[LAK ΔSCF on r²SCAN geometries] low-density amorphous structure of InGaZnO₄ at 5.24 grams per cubic centimetre, In atom (neighbours O at 2.02, 2.06, 2.06 and 2.09 Å; nearest metal Ga at 3.29 Å; 2.39 Å from the defect) at an O vacancy (charge +2; the missing O was bonded to 1 In, 1 Ga and 1 Zn; nearest metals Ga at 2.1 Å, In at 2.4 Å, Zn at 2.4 Å, Zn at 2.8 Å and In at 3.2 Å) (remark: not checked against measurements; a learned potential made the glass; without the cell's charged background, about 0.2 eV higher per unit of positive charge): core-level In 3d binding-energy shift (relative to its element's mean in the defect-free film) = 0.31 eV